Computed values

[HSE06] silicon, Te_{Si}-Sn_{Si} pair, minimum-energy configuration at every charge state: transition level above valence band (+1/0) = 1.03 eV, pressure coefficient of the transition level's height above the valence band (+1/0) = -13 meV/GPa, pressure coefficient of the transition level's depth below the conduction band (+1/0) = -5 meV/GPa
[HSE06] rhombohedral bismuth selenide (R-3m, No. 166), N_{i} (remark: a lower state may be missing; spin-orbit coupling matters here, and is left out; this method missed its lab check): transition level above valence band (+2/-1) = 0.36 eV, transition level below conduction band (+2/-1) = 0.48 eV
[rev-vdW-DF2] adsorbed Ti atom on free-standing monolayer 2H-WS2 under 2% biaxial compressive strain (remark: the same atoms are lower as another defect; such values missed their lab check): transition level above valence band (+1/0) = 0.92 eV, transition level below conduction band (+1/0) = 0.95 eV, transition level relative to the vacuum level (+1/0) = -4.92 eV, transition level above valence band (0/-1) = 1.94 eV, transition level below conduction band (0/-1) = -0.06 eV, transition level relative to the vacuum level (0/-1) = -3.91 eV
[DD-RSH-CAM] ordered AlSb0.5As0.5 (P-4m2, No. 115), Sn_{Sb}, atomically ordered alloy (remark: not converged with the cell's size; spin-orbit coupling matters here, and is left out; this method missed its lab check): transition level above valence band (+1/0) = 0.15 eV, transition level below conduction band (+1/0) = 1.28 eV
[r2SCAN] monoclinic hafnium oxide, V_{O}-Sc_{Hf} pair, minimum-energy configuration at every charge state (remark: its two charges lie on unlike sites or axes; not checked against measurements): transition level above valence band (0/-1) = 3.79 eV, pressure coefficient of the transition level's height above the valence band (0/-1) = 5 meV/GPa, pressure coefficient of the transition level's depth below the conduction band (0/-1) = 0 meV/GPa
[HSE06] Re on Sn's site in free-standing monolayer 1T-SnS2 (remark: the defect holds the carrier little better than the perfect sheet does; such values missed their lab check): transition level above valence band (+2/+1) = -0.12 eV, transition level below conduction band (+2/+1) = 2.64 eV, transition level relative to the vacuum level (+2/+1) = -7.56 eV
[r²SCAN with HSE06 band edges] ordered In0.5Al0.5P (P-4m2, No. 115), W_{i} (remark: a lower state may be missing; spin-orbit coupling matters here, and is left out; less sure for a partly filled d or f shell; a charge may not be stable; an unsure finite-size correction): transition level above valence band (+4/+3) = 0.01 eV, transition level below conduction band (+4/+3) = 2.25 eV
[HSE06] MgO (Fm-3m), Li on Mg's site next to Li on Mg's site, in its lowest form at each charge (remark: the pair may not be bound; not checked against measurements): transition level above valence band (-1/-2) = 1.02 eV, pressure coefficient of the transition level's height above the valence band (-1/-2) = 10 meV/GPa, pressure coefficient of the transition level's depth below the conduction band (-1/-2) = 55 meV/GPa
[r²SCAN with HSE06 band edges] α-quartz germanium dioxide (P3_121, No. 152), Ag_{Ge} (remark: less sure for a partly filled d or f shell; the host's gap may be too narrow): transition level above valence band (0/-1) = 2.48 eV, transition level below conduction band (0/-1) = 3.00 eV, transition level above valence band (-1/-2) = 4.28 eV, transition level below conduction band (-1/-2) = 1.21 eV
[r2SCAN] zinc telluride, Cu_{Zn}, μ_tot(q = 0) = 1 μB, μ_tot(q = -1) = 0 μB (remark: depends on the cell's size; this method missed its lab check): transition level above valence band (0/-1) = 0.20 eV, transition level below conduction band (0/-1) = 1.60 eV [lab value: ZnTe (F-43m): defect level above the valence band 0.15 eV (for Cu, acceptor, Cu on Zn site), defect level above the valence band 0.15 eV (for Cu, acceptor, Zn site)]
[HSE06] ordered Ga0.125Al0.875N (Cm, No. 8), Mn_{i}, atomically ordered alloy (remark: a lower state may be missing; less sure for a partly filled d or f shell; a charge may not be stable; the host's gap may be too narrow; this method missed its lab check): transition level above valence band (+4/+3) = 0.08 eV, transition level below conduction band (+4/+3) = 5.15 eV, transition level above valence band (0/-1) = 4.94 eV, transition level below conduction band (0/-1) = 0.29 eV, transition level above valence band (-1/-2) = 5.01 eV, transition level below conduction band (-1/-2) = 0.22 eV
[DD-RSH-CAM] zirconia (Pca2_1, No. 29), Fe_{i} (remark: a lower state may be missing; less sure for a partly filled d or f shell; a charge may not be stable; an unsure finite-size correction; the carriers may be the host's own; this method missed its lab check): transition level above valence band (+5/+4) = 0.10 eV, transition level below conduction band (+5/+4) = 6.37 eV